| compound | symmetry | case | functional | remark | result |
|---|---|---|---|---|---|
| Cs2MnCl6 | Fm-3m | (110) surface, 3.6 Å film | PBEsol | - | net moment 0.33 μB/atom |
| MgTbNi | Cmcm | (001) surface, 9.9 Å film | PBEsol | - | density of states within about 0.2 eV of the Fermi level 2.923 states/eV per atom; spin polarisation near the Fermi level -72.91 %; largest spin moment on one atom 5.898 μB |
| Al4Co3Pt | No. 123 | Ni at the Co position (site 3 of 3), 1/12 substitution | r2SCAN+SOC | - | density of states within about 0.4 eV of the Fermi level 0.475 states/eV per atom |
| BiBr5CdClRb | No. 1 | - | LAK | doubtful: it includes the strain energy of another functional's geometry | energy of mixing from RbCdBiBr6 and RbCdBiCl6 in the P312 structure -0.946 meV/atom |
| Ag9Cu | P4/m | (101) surface, 10.1 Å film | BEEF-vdW | doubtful: it includes the strain energy of another functional's geometry | surface energy 0.89 J/m2 |
| AsRhV | No. 62 | (100) facet, 12.1 Å thick film | PBEsol | doubtful | surface energy 1.84 J/m2 |
| C3Ge4Si3 | No. 8 | neutral missing Ge atom (next to 1 Ge and 3 Si), 30-atom host supercell, chemical potentials taken from the elemental phases | r2SCAN | doubtful: the cell's symmetry or starting geometry may have kept it from a lower structure | defect formation energy -0.72 eV |
| Pd2Te3 | R-3m | - | HSE06 | - | calculated band gap 0.00 eV |
| MgNi2 | No. 227 | Mn at the Ni position, 1/16 substitution | PBEsol | - | density of states within about 0.4 eV of the Fermi level 0.868 states/eV per atom; spin polarisation near the Fermi level 1.71 %; largest spin moment on one atom 2.720 μB |
| double perovskite O6Sr2TaY | - | (010) facet, 8.8 Å thick film | HSE06 | - | mean distance to the nearest neighbour 2.071 Å; distance between the film's outermost nuclei 7.822 Å; shortest distance between two atoms 1.859 Å |
| Br6Cs2MnSr | No. 164 | neutral native Sr interstitial, 30-atom host supercell | HSE06 | doubtful: the moment doesn't fit the electron count, so bands are partly filled on this k-mesh | calculated widest gap near the Fermi level 1.969 eV; calculated gap between filled and empty levels 0.000 eV; net spin moment of the cell 13.25 μB; largest spin moment on one atom 4.489 μB |
| Hf2SnS6 | P-31m | sheet, 1 layer | HSE06+D3 | - | cleavage energy 0.22 J/m2 |
| Ag2In2SeTe3 | No. 5 | I at the Te position (site 1 of 2), I doping level: 8.33% | TM | - | calculated widest gap near the Fermi level 0.334 eV; calculated gap between filled and empty levels 0.000 eV |
| Mo6Ta5Zr | No. 71 | (001) facet, 13.6 Å thick film | PBEsol | - | work function 4.76 eV |
| Ti3AgTe6 | R-3 | (11-20) surface, 9.8 Å film | HSE06 | doubtful: it includes the strain energy of another functional's geometry | surface energy 0.33 J/m2 |
| Sn2PtS6 | C2/m | sheet, 2 layers | rVV10 | - | calculated band gap 1.35 eV |